| compound | system | functional | remark | +1/0 CTL referenced to the VBM of amorphous InGaZn₄O₇ [eV] | thermodynamic transition level (+1/0), energy below the conduction band minimum of amorphous InGaZn₄O₇ [eV] | +1/0 CTL referenced to the VBM of amorphous HfO₂ [eV] | thermodynamic transition level (+1/0), energy below the conduction band minimum of amorphous HfO₂ [eV] |
|---|---|---|---|---|---|---|---|
| near-interface Ga_Hf in an a-HfO₂/a-InGaZn₄O₇ stack | 3.8 Å into the amorphous HfO2 from interface 1, at a site bonded to 7 O | DFT-HSE06 | one site in one model; a metastable level; includes a wider rearrangement of the stack; involves a charge at which the stack's own anions bond to each other; not converged with the cell's size; its depth differs with its charge; this method missed its lab check | 2.05 | 0.43 | 1.86 | 3.69 |